Crystal	Space group	Method	Bulk modulus K [GPa]
ScGe (scandium monogermanide)	P2_1/m	r2SCAN meta-GGA	97
W5RuIr4	P4/mmm	PET-OMat-S (machine-learned potential)	319